Simulation summary

Formula & Symmetry & System & Functional & Remark & Result & lab value \\
\hline
rhombohedral La$_{4}$Zn$_{3}$ & R$\bar{3}$ & - & HSE06 & - & formation energy from the elements -0.24 eV/atom & - \\
Fr2TeCl6 & Fm-3m & - & WC & - & calculated lowest direct bandgap 2.972 eV & - \\
monoclinic GeI$_{6}$Mn$_{2}$ & C2/m & - & rVV10 & without LO-TO splitting & top zone-centre optical mode 168 cm-1 & - \\
tetragonal ClGaH$_{4}$Na$_{2}$O$_{4}$ & P4/nmm & - & AM05 & doubtful: it includes the strain energy of another functional's geometry & formation energy from the elements -1.52 eV/atom & - \\
triclinic C$_{10}$H$_{8}$Br$_{2}$F$_{2}$Sb$_{2}$Pt & P$\bar{1}$ & +1% equibiaxial strain in (100) & HSE06+D3 & - & calculated VBM–CBM gap 0.93 eV & - \\
TaVPd & P4mm & at 4.5 GPa & LDA & - & density of electronic states g(E) within roughly 0.2 eV on either side of the Fermi level 0.890 states/eV per atom & - \\
orthorhombic ordered Ba$_{0.75}$Ca$_{0.25}$S & Pmma & - & HSE06 & - & volume 30.7 Å³ per atom & - \\
monoclinic C$_{4}$H$_{7}$N$_{3}$Se$_{2}$ & P2$_{1}$/c & - & HSE06+D3 & - & crystallographic density D$_{x}$ 2.233 g/cm³; avg. NN distance r$_{NN}$ 1.243 Å; a-axis lattice constant 6.058 Å; unit-cell edge length b 8.801 Å; unit-cell parameter c 14.23 Å; conventional unit cell angle β 90.20 ° & - \\
CrRu2 & C2/m & +1.2% biaxial strain in the (001) plane & r²SCAN & - & a-axis lattice constant 9.717 Å; unit-cell edge length b 2.701 Å; unit-cell parameter c 6.196 Å; crystallographic density D$_{x}$ 10.74 g/cm³; avg. NN distance r$_{NN}$ 2.557 Å; minimum first-shell distance around Ru 2.552 Å & - \\
SbB3N4 & Amm2 & - & PBEsol & - & formation energy from the elements -0.33 eV/atom & - \\
trigonal ordered Hg$_{0.5}$Mg$_{0.5}$Se$_{0.25}$Te$_{0.75}$ & P3m1 & - & PBEsol & - & formation energy from the elements -0.48 eV/atom & - \\
tetragonal Ag$_{2}$Bi$_{2}$O$_{4}$Se$_{2}$Zr & I4/mmm & - & r²SCAN & doubtful & k (589 nm) 0.911 & - \\
La4Ir3Zn & Pmm2 & +4.5% uniaxial strain along [100] & SG4 & - & volume 23.9 Å³ per atom & - \\
orthorhombic Ca$_{3}$NP$_{2}$Y & Immm & uniaxially strained by +1.5% along [001], zero transverse strain & GW (G0W0 from HSE06) & - & calculated VBM–CBM gap 1.73 eV & - \\
monoclinic C$_{7}$H$_{8}$N$_{4}$Te & P2$_{1}$ & -3% equibiaxial strain in (010) & rVV10 & doubtful & electron band mass 3.90 m_0 & - \\
orthorhombic selenium dioxide (SeO$_{2}$) & P2$_{1}$2$_{1}$2$_{1}$ & [100]–[001] shear strain: +3.6% & HSE06+BSE & - & lowest direct exciton binding energy 1.016 eV; energy of the first bright exciton 3.840 eV; index of refraction n at a wavelength of 589 nm accounting for electron-hole attraction 2.177 & unstrained SeO2 (P42/mbc): refractive index = 1.76 (at 589 nm) \\